Q: What does BLYP give for Mg2Y2LuIn (space group P-3m1) (+0.75% biaxial strain in the (0001) plane)?
A: The volume is 27.6 Å³/atom.

Task: estimate the DFT (PBEsol) result for Zn₄S₂SeTe (space group I4̄2m, tetragonal) (remark: without LO-TO splitting).
Answer: top optical phonon 294 cm-1

Q: What does DFT (PBEsol) give for PbTe₂ (space group I4/mcm, tetragonal) (remark: without LO-TO splitting)?
A: The top optical phonon is 166 cm-1.

Q: What does r²SCAN+D3(BJ) give for W3MoS5Se3 (space group P3m1) (+1.6% uniaxial strain along [11-20])?
A: The lattice constant a is 3.220 Å, the lattice constant c is 25.23 Å, the density is 7.583 g/cm³, the mean distance to the nearest neighbour is 2.432 Å, the shortest distance from Mo to its first shell of neighbours is 2.406 Å and the longest distance from Mo to its first shell of neighbours is 2.422 Å.

Q: What does DFT-LDA give for Hg₄SiGe₃Te₄ (space group P3m1, trigonal) (remark: doubtful)?
A: The density of states within about 0.4 eV of the Fermi level is 0.205 states/eV per atom.

Q: What does DFT (PBEsol) give for Zr₃C₂N (space group I4/mmm, tetragonal)?
A: The resistivity times mean free path, ρλ (in the basal plane) is 13.80 10⁻¹⁶ Ω m², the resistivity times mean free path, ρλ (along c) is 13.95 10⁻¹⁶ Ω m², the Poisson's ratio (Hill average) is 0.204, the longitudinal speed of sound in a polycrystal is 8.424 km/s, the transverse speed of sound in a polycrystal is 5.135 km/s and the elastic Debye temperature is 729.0 K.

Task: estimate the DFT (PBEsol) result for Pb₆CdTe₇ (space group I4/mmm, tetragonal).
Answer: energy of formation -0.35 eV/atom

Task: estimate the r2SCAN meta-GGA result for Sr₂Pd₃ (space group Immm, orthorhombic).
Answer: density of states within about 0.2 eV of the Fermi level 0.338 states/eV per atom, shear modulus (Hill average) 25.01 GPa, Young's modulus (Hill average) 66.75 GPa, Poisson's ratio (Hill average) 0.335, longitudinal speed of sound in a polycrystal 3.781 km/s and transverse speed of sound in a polycrystal 1.886 km/s

Task: estimate the N12 result for InPS₃Se (space group P1, triclinic).
Answer: lowest optical phonon at the zone centre (negative if imaginary) 61.40 cm⁻¹, mean electronic relative permittivity 5.470 and long-wavelength refractive index (mean over directions) 2.339

Q: What does GW (G0W0 from r²SCAN) give for NaO (space group C2/m)?
A: The theoretical band gap is 5.36 eV.

Task: estimate the HISS result for Al₅P₂AsN₂ (space group I4̄m2, tetragonal).
Answer: theoretical band gap 2.14 eV

Q: What does r2SCAN meta-GGA give for B2PSb (space group R3m) (+0.5% uniaxial strain along [0001])?
A: The mean transverse strain is -0.057 %.

When unstrained Ga2S3 (γ, F-43m) is measured, the static permittivity is 7.5 (298 K, infrared reflectivity).
Q: What does DFT (PBEsol) give for monoclinic gallium(III) sulfide (space group Cc, monoclinic) (+1.2% (001) biaxial strain)?
A: The static permittivity is 10.4.

Task: estimate the PET-MAD-S 1.6 (machine-learned potential) result for Pd₅Zn (space group P6̄2m, hexagonal).
Answer: energy of formation -0.23 eV/atom

Q: What does r²SCAN+D3(BJ)-ATM give for Li₄AgCl₅ (space group R3̄m, rhombohedral) (remark: without LO-TO splitting)?
A: The top optical phonon is 401 cm-1.

Task: estimate the r²SCAN-L result for SrLiO2 (space group P4/mmm).
Answer: volume 13.2 Å³/atom